Calculated properties

TASK gives an O vacancy with added 2 H near the interface of HfO2/SiO2 on Si0.75Ge0.25(001) strained to Si (0.1 Å deep in amorphous SiO<sub>2</sub>, taking interface 1, its contact with the top (001) face of Si<sub>0.75</sub>Ge<sub>0.25</sub>, as the origin) (remark: one site in one model; a metastable level in HSE06; the passivant doesn't stay bonded at the defect; its depth differs with its charge; the same calculation in HSE06 missed its lab check) a +2/+1 CTL relative to the Si<sub>0.75</sub>Ge<sub>0.25</sub> VBM of 0.01 eV.
HSE06 on r2SCAN geometries predicts that a Zn atom (neighbours O at 1.88, 1.91, 1.95 and 2.32 Å; nearest metal Ga at 2.95 Å; 4.86 Å from the defect) at an O vacancy holding one H (charge 0; as H on metal; the missing O was bonded to 1 Ga and 3 Zn; nearest metals Ga at 1.8 Å, Zn at 2.0 Å, Zn at 2.0 Å, Zn at 2.6 Å and In at 3.3 Å) in a-In–Ga–Zn–O with cation ratio In:Ga:Zn = 1:3:6 (remark: a learned potential made the glass; this form is never the stable one in HSE06) has a N<sub>s</sub>↑ − N<sub>s</sub>↓ in the atom's PAW sphere of 0.002 electrons, a p-electron spin moment of the atom within its PAW sphere of 0.001 electrons and a d-projected spin population within the atomic PAW sphere of 0.000 electrons.
harmonic transition-state theory on rev-vdW-DF2 predicts that *Rh(CH<sub>2</sub>CHCH<sub>2</sub>)<sub>3</sub> + *O → *Rh(CH<sub>2</sub>CHCH<sub>2</sub>)<sub>2</sub>(CH<sub>2</sub>CHCH) + *OH on Rh(211) (remark: this method missed its lab check on barriers) has a log10 of the forward rate constant in s⁻¹ at 200 °C, per site at unit coverages of -0.6, a log10 of the forward rate constant in s⁻¹ at 300 °C, per site at unit coverages of 1.7, a log10 of the forward rate constant in s⁻¹ at 400 °C, per site at unit coverages of 3.3 and a log₁₀(k_−1/s⁻¹), reverse step, per site with θ = 1 for each reacting adsorbate, T = 300 °C of -4.2.
CCSD(T)//ωB97X-D3(BJ) predicts that the gas-phase dissociative electron attachment e⁻ + Se(NEtMe)(OH) → Se(NEtMe) + OH⁻ (remark: not checked against measurements) has a thermochemical threshold at 0 K of 0.86 eV.
ωB97X-D3(BJ) predicts that the gas-phase protolysis SiBr4 + HCOOH → SiBr3OCHO + HBr has an internuclear separation of the reacting Si–Br bond in the first reactant of 2.18 angstrom, a Mayer's bond order for the reacting silicon-bromine bond in the first-listed reactant of 1.26, an atomic charge of Si in the first reactant from Hirshfeld population analysis of 0.25 e, an internuclear distance of the reacting H–O bond in the second reactant of 0.97 angstrom and a Mayer bond order of the reacting H-O bond in the second reactant of 0.95.
HSE06 on r2SCAN geometries predicts that an excess Ca atom dissolved in methylated organosilicate (SiCOH), one –CH3 per Si (charge state +1, E<sub>F</sub> at midgap, averaged over the lowest-energy site of each cell) (remark: not checked against measurements; the glass is a bond-switching model) has a solution energy relative to an isolated Ca atom of -1.67 eV.
B2GP-PLYP-D3(BJ)//ωB97X-D3(BJ) predicts that the gas-phase dissociation OsO2F → OsO2 + F (remark: not checked against measurements) has a BDE at 0 K of 5.04 eV.
PBEsol ΔSCF on r2SCAN+rVV10 geometries gives a surface Hf atom (bonded to 3 O and 4 F, and to O of the adsorbate; 2.1 Å below the adsorbate-free surface's top heavy atom) beside intact adsorbed HCOOH on fluorinated monoclinic HfO2(-111), with 18.3 F per nm² (coverage 0.76 per nm²) (remark: its lab check passed, but had no case like this; the surface is metastable, as it has a lower form; its calibration, in a metal, may not carry over; a bond of the surface opens; less sure for a transition metal in a compound) a Hf 4f7/2 binding energy (referenced to the vacuum level of the adsorbate-free surface, calibrated to one measured line) of 24.32 eV.
DFT-HSE06 predicts that the point defect Na<sub>i</sub> in β-Si<sub>3</sub>N<sub>4</sub> in #176 (remark: a lower state may be missing; a further charge may be stable; this method missed its lab check) has a maximum stable charge state, q<sub>max</sub> of 1 e and a lowest thermodynamically stable charge state of 0.00 e.
r2SCAN-D4/SMD//B3LYP-D4 with 12 explicit outer waters gives the aqueous half-reaction [Te(OH)6] + 2 e⁻ ⇌ [TeO2(OH)2]²⁻ + 2 H2O (remark: the method's mean absolute error on like measurements is 0.30 V) an E° vs SHE of 0.40 V.
binary-encounter-Bethe (BEB) theory on Hartree-Fock orbitals with an ωB97M-V threshold predicts that gaseous WCl5(NH2) (name: amidopentachlorotungsten) (remark: not checked against measurements; Hartree-Fock's electronic state may differ from DFT's) has a total ionization cross section at an incident electron energy of 12 eV of 0.185 Å², a total ionization cross section at an incident electron energy of 15 eV of 2.11 Å², a total ionization cross section at an incident electron energy of 20 eV of 7.10 Å², a total ionization cross section at an incident electron energy of 30 eV of 14.1 Å², a total ionization cross section at an incident electron energy of 50 eV of 19.9 Å² and a total ionization cross section at an incident electron energy of 70 eV of 21.1 Å².
PW6B95-D3(BJ)//ωB97X-D3(BJ) gives the reactant complex of the gas-phase insertion WOCl4 + SiCl2 → WO(SiCl3)Cl3 (singlet) (remark: not checked against measurements) an enthalpy relative to the separated reactants at 298 K of -40.7 kJ mol⁻¹.
transition-state theory on optB88-vdW//r2SCAN+rVV10 predicts that the reaction aniline → NHPh* + H* (by N-H scission) on OH-covered Cu<sub>2</sub>O(100) (5.6 bridging OH per nm²), a model for native Cu oxide (surface cell area 1.43 nm², p = 10 Pa) (remark: r2SCAN+rVV10 missed its lab check on sticking probabilities; with estimated vibrations) has a log10 k<sub>fwd</sub> (k<sub>fwd</sub> in s⁻¹, adsorbed reactant) at 250 °C of 5.9.
DFT-HSE06 predicts that a Si dangling bond with threefold C back-bonding near the nitrided SiO<sub>2</sub>/4H-SiC interfaces on the polar c-plane faces (0.7 Å into the 4H-SiC from interface 1, the Si face, (0001), of 4H-SiC against nitrided SiO2) (remark: one site in one model; this method failed its lab check) has a vertical 0-to--1 level measured from the valence band maximum of 4H-SiC of 3.44 eV, a relaxation energy after the vertical transition from charge 0 to -1 of 0.61 eV, a vertical -1-to-0 level measured from the valence band maximum of 4H-SiC of 2.01 eV, a relaxation energy after the vertical transition from charge -1 to 0 of 0.82 eV and a mass-weighted distortion ΔQ (0/-1) of 1.7 amu^½ Å.
HSE06 on r2SCAN geometries gives the As vacancy at the As-core 30° Shockley partial in GaAs in #216 (Burgers vector 1/6⟨112⟩, line along ⟨110⟩, glide plane (111), core structure: glide set, with its core atoms paired along the line, one defect per 16.0 Å of line) (remark: not checked against measurements) a thermodynamically stable defect charge state at the core, midgap Fermi level of -1 e, a most stable charge state in the bulk with the Fermi level at mid-gap of 1 e, a Fermi level above the bulk VBM at which the defect in the bulk changes between charge states +3 and +1 of 0.08 eV, a Fermi level above the bulk VBM at which the defect in the bulk changes between charge states +1 and -1 of 0.80 eV and a Fermi level above the bulk VBM at which the defect in the bulk changes between charge states -1 and -3 of 1.13 eV.
r2SCAN+rVV10 gives pyrrole adsorbed on bare CoSi2(111), ending in a Si-Co-Si trilayer (molecular adsorption, coverage 0.91 nm⁻²) an E<sub>def</sub>,surf of 0.06 eV, a ΔE<sub>def</sub> of the adsorbate of 0.41 eV, an interaction energy (E<sub>int</sub>) of the distorted fragments, adsorbate and surface of -1.40 eV and a change in nonlocal dispersion energy on adsorption of -0.37 eV.
r2SCAN-D4/SMD//B3LYP-D4 gives silicon–nitrogen bond rupture in a cluster model of polysilazane or hydrogen-rich nitride, SiH<sub>3</sub>-NHSiH<sub>3</sub>, on reaction with the OH⁻ anion in aqueous media (plus 3 explicit H2O, etchant conc. 1 M, proceeding associatively) (remark: this method missed its lab check) a Gibbs energy change ΔG for forming the prereaction complex from the separated reactants at 25 °C of 28.9 kJ mol⁻¹, a Gibbs energy of activation Δ‡G for TS1 measured from the isolated reactants (formation of the Si-O bond, 25 °C) of 38.5 kJ mol⁻¹, a relative Gibbs energy of the intermediate adduct (25 °C, separated reactants taken as zero) of 16.5 kJ mol⁻¹, a ΔG<sub>TS2</sub> (Si-N breaking + H transfer, T = 25 °C, relative to the free reactants) of 32.7 kJ mol⁻¹ and a relative free energy of the product complex (PC) at 25 °C, with the sum of the isolated reactants set to zero of -35.1 kJ mol⁻¹.
HSE06 ΔSCF on r2SCAN geometries predicts that P on Al's site in alpha-Al2O3 in R-3c (charge -2, atom: O with 3 Al at 1.83 to 1.92 Å and 1 P at 1.94 Å, 1.9 Å from the defect) (remark: such values missed their lab check) has a ΔE<sub>B</sub>(O 1s) relative to the perfect crystal of -1.23 eV.
r2SCAN+rVV10 predicts that polar orthorhombic (Pca21) HfO<sub>2</sub> with Nd on 6.25% of the cation sites and compensating vacancies on 1.56% of the O sites ((001) growth plane, +2% biaxial strain, disorder represented by a single quasi-random Hf<sub>30</sub>Nd<sub>2</sub>O<sub>63</sub> supercell) has a crystallographic density of 9.964 g cm⁻³ and an effective phonon frequency of the polar modes of 277 cm-1.
ωB97M-V//ωB97X-D3(BJ) predicts that the gas-phase dissociation nacnac⁻ → CH3NCCHC(CH3)NCH3 + CH3⁻ (parent molecule: the neutral radical of the N,N'-dimethyl-2,4-pentanediiminato ligand) (remark: not checked against measurements) has a D(0 K) of 3.37 eV.
RPBE//rev-vdW-DF2 gives the elementary step *MoBr → *Mo + *Br on the Si-terminated (110) surface of Mo<sub>3</sub>Si (remark: this method puts whole depositions too far uphill) a reaction energy with each species adsorbed separately of 1.00 eV.
HISS gives O interstitial in amorphous InGaZnO<sub>4</sub> (cooling rate 3 K/ps) (at a site where it rests at charge 0 as a peroxide ion, with O bonded to Ga at 2.06 Å, In at 2.37 Å, In at 2.44 Å, and O bonded to Ga at 1.86 Å, In at 2.44 Å) (remark: a learned potential made the glass; not checked against measurements, and a related check on crystals missed; a single hole may be bound too weakly; one site in one model; includes a lasting rearrangement of the glass) a (1-/0) charge transition level below the CBM of 0.83 eV and a (1-/0) charge transition level above the VBM of 2.67 eV.
PBEsol on rescaled r2SCAN geometries predicts that a freestanding (111) thin film (t = 3.06 nm) of NiAl in #221 (37 atomic planes, top and bottom surfaces terminated by aluminum) (remark: not checked against measurements) has an excess energy with respect to bulk at 0 K with metallic aluminum as the reference for surplus atoms of 0.079 eV per atom and a 0 K surface excess energy per nominal area with a metallic Al reservoir for off-stoichiometric atoms of 1.66 J m⁻².
B2GP-PLYP-D3(BJ)//ωB97X-D3(BJ) predicts that the electron-induced heterolytic cleavage InClBr → InBr⁺ + Cl⁻ in the gas phase (remark: not checked against measurements) has a thermochemical threshold at 0 K of 7.54 eV.